Simulation summary

Calculations on the neutral P vacancy (site 3 of 3) in ordered InP0.6Sb0.4 (space group Cm) (vs. pure elements, 30 atoms/cell) with r2SCAN meta-GGA yield an E_form of 2.78 eV.
With vdW-DF-C09, we obtain for Pb at the Al position (site 2 of 3) in ordered Ga0.4Al0.6P0.8As0.2 (space group Cm) (1-in-9 replacement) (remark: doubtful) a total spin moment ms of the cell of 0.113 μ_B and a maximum local spin moment of 0.020 μ_B.
Calculations on the (010) surface of In3Al2GaN6 (space group Cm) (14.9 Å film) with DFT (PBEsol) yield a conduction band minimum below the vacuum level of 4.46 eV.
With r2SCAN meta-GGA, we obtain for Ga at the B position in Mo3B2 (space group P4/mbm) (1-in-12 replacement) a DOS near EF (about ±0.4 eV) of 0.503 states/eV per atom.
Calculations on an ultrathin sheet of ordered Sb2Se1.5Te1.5 (space group Cm) (3-layer slab) with r²SCAN+D3(BJ) yield an average nearest-neighbor distance of 2.912 Å, a distance between the outermost atomic planes of 27.29 Å and a mean interlayer d-spacing of 10.08 Å.
Calculations on an ultrathin sheet of Ga6Te2SeS3 with HSE06 hybrid DFT (remark: doubtful: it includes the strain energy of another functional's geometry) yield a mixing energy relative to isostructural Ga3TeSe2 and Ga3TeS2 sheets of 0.589 meV atom⁻¹.
Calculations on ordered Al0.375In0.375Ga0.25P0.25As0.75 (space group Pm) with RPBE+D3 yield a hole effective mass (harmonic mean over directions) of 0.174 m_e.
With r2SCAN meta-GGA, we obtain for Zn substituting for Ga in In2GaP3 (space group Imm2) (1 in 5) a unit cell dimension a of 4.050 Å, a unit cell dimension b of 12.19 Å, a unit-cell edge length c of 5.772 Å, an average of the 4 shortest interatomic distances from the doping site of 2.381 Å and a per-atom volume change ΔV/V0 of -0.225 %.